We ran r2SCAN+rVV10 on an adatom of Hf on free-standing monolayer InSe (remark: the same atoms are lower as another defect; not checked against measurements) and found that its binding energy of the free neutral atom to the sheet (positive if bound) is 4.68 eV.
We ran hybrid DFT (HSE06) on O atom adsorbed on the surface of a freestanding 1T-HfS<sub>2</sub> monolayer (remark: the same atoms are lower as another defect; not checked against measurements) and found that its binding energy of the free neutral atom to the sheet (positive if bound) is 3.16 eV.
We ran hybrid DFT (HSE06) on substrate-free 1L 2H-WSe<sub>2</sub> containing an intralayer Li interstitial (remark: the same atoms are lower as another defect; not checked against measurements) and found that its binding energy of the free neutral atom to the sheet (positive if bound) is -1.82 eV.
When an adatom of F on the S face on free-standing monolayer MoSSe (Janus 2H) is calculated with rev-vdW-DF2 (remark: not checked against measurements), the binding energy of the free neutral atom to the sheet (positive if bound) is 1.80 eV.
When an adatom of C on free-standing monolayer 2H-MoTe2 is calculated with r2SCAN+rVV10 (remark: the same atoms are lower as another defect; not checked against measurements), the binding energy of the free neutral atom to the sheet (positive if bound) is 2.98 eV.
When Li atom adsorbed on the surface of a freestanding 1T-PtSe<sub>2</sub> monolayer is calculated with rev-vdW-DF2 (remark: not checked against measurements), the binding energy of the free neutral atom to the sheet (positive if bound) is 2.08 eV.
We ran rev-vdW-DF2 on Mo atom adsorbed on the surface of a freestanding 1T-PtS<sub>2</sub> monolayer (remark: the same atoms are lower as another defect; not checked against measurements) and found that its binding energy of the free neutral atom to the sheet (positive if bound) is 3.81 eV.
We ran rev-vdW-DF2 on an adatom of H on free-standing monolayer 2H-MoSe2 (remark: the same atoms are lower as another defect; not checked against measurements) and found that its binding energy of the free neutral atom to the sheet (positive if bound) is 0.67 eV.
When an interstitial atom of S sitting inside the free-standing TiS<sub>3</sub> monolayer is calculated with r2SCAN+rVV10 (remark: the same atoms are lower as another defect; not checked against measurements), the binding energy of the free neutral atom to the sheet (positive if bound) is 0.64 eV.
We ran hybrid DFT (HSE06) on interstitial Ti inside the layer in free-standing monolayer 2H-MoS2 (remark: the same atoms are lower as another defect; not checked against measurements) and found that its binding energy of the free neutral atom to the sheet (positive if bound) is 0.66 eV.
When an adatom of Si on free-standing monolayer h-BN is calculated with hybrid DFT (HSE06) (remark: not checked against measurements), the binding energy of the free neutral atom to the sheet (positive if bound) is 0.50 eV.
We ran r2SCAN+rVV10 on an adatom of H on free-standing monolayer WS2 (2H) under 2% biaxial compression (remark: not checked against measurements) and found that its binding energy of the free neutral atom to the sheet (positive if bound) is 0.43 eV.
We ran rev-vdW-DF2 on an adatom of Bi on free-standing pentagonal monolayer PdSe<sub>2</sub> (remark: not checked against measurements) and found that its binding energy of the free neutral atom to the sheet (positive if bound) is 1.92 eV.
When Sb_ad on free-standing ML phosphorene is calculated with rev-vdW-DF2 (remark: not checked against measurements), the binding energy of the free neutral atom to the sheet (positive if bound) is 1.23 eV.
We ran r2SCAN+rVV10 on Pd atom adsorbed on the surface of a freestanding 1T-SnS<sub>2</sub> monolayer (remark: not checked against measurements) and found that its binding energy of the free neutral atom to the sheet (positive if bound) is 3.63 eV.
When a single Se atom adsorbed on free-standing puckered GeSe monolayer is calculated with r2SCAN+rVV10 (remark: not checked against measurements), the binding energy of the free neutral atom to the sheet (positive if bound) is 2.48 eV.
We ran rev-vdW-DF2 on an adatom of Ti on free-standing monolayer 1T-ZrS2 (remark: not checked against measurements) and found that its binding energy of the free neutral atom to the sheet (positive if bound) is 5.28 eV.
We ran hybrid DFT (HSE06) on substrate-free 1L 2H-WTe<sub>2</sub> containing an intralayer W interstitial (remark: not checked against measurements) and found that its binding energy of the free neutral atom to the sheet (positive if bound) is 5.32 eV.
When O adatom on free-standing monolayer BiOCl is calculated with rev-vdW-DF2 (remark: the same atoms are lower as another defect; not checked against measurements), the binding energy of the free neutral atom to the sheet (positive if bound) is 0.94 eV.
When an adatom of Bi on free-standing monolayer GaS is calculated with r2SCAN+rVV10 (remark: not checked against measurements), the binding energy of the free neutral atom to the sheet (positive if bound) is 0.21 eV.
When Al adatom on free-standing monolayer GaSe is calculated with r2SCAN+rVV10 (remark: not checked against measurements), the binding energy of the free neutral atom to the sheet (positive if bound) is 0.83 eV.